Computed values

Compound & Case & Theory & Remark & Result \\
\hline
gaseous MoCl5(SH) & name: pentachloro(sulfanyl)molybdenum & G0W0@ωB97X-D3(BJ)//ωB97X-D3(BJ) & not checked against measurements & binding energy of occupied level 13, counted from the highest, with levels of like energy grouped 23.2 eV; binding energy of occupied level 14, counted from the highest, with levels of like energy grouped 24.8 eV; binding energy of occupied level 15, counted from the highest, with levels of like energy grouped 25.1 eV; binding energy of occupied level 16, counted from the highest, with levels of like energy grouped 25.7 eV \\
gaseous ZrCl4(OH2) & name: aquatetrachlorozirconium & G0W0@ωB97X-D3(BJ)//ωB97X-D3(BJ) & not checked against measurements & binding energy of occupied level 13, counted from the highest, with levels of like energy grouped 34.6 eV; binding energy of occupied level 14, counted from the highest, with levels of like energy grouped 38.8 eV \\